DFT results

Ti5Fe3 (Immm) by r2SCAN meta-GGA => volume 14.1 Å³/atom